r²SCAN run on silicon carbide (F-43m), shear plane (111), shear direction [1-10], remaining stresses zero finished: distance between the Si-C neighbours that the load stretches most (at 38.5% shear strain) = 2.002 Å, distance between the Si-C neighbours that the load stretches most (at 42% shear strain) = 2.022 Å